First-principles data

hybrid DFT (HSE06) gives a pair made of a molybdenum substitutional on tungsten and the hydrogen interstitial (Mo_W–Hᵢ) in 2H-tungsten(IV) selenide in P6₃/mmc (2H, expt. lattice constants, q = +1, Cs defect symmetry) an average distance between the defect H atom and 3 neighboring W atoms of 1.913 Å.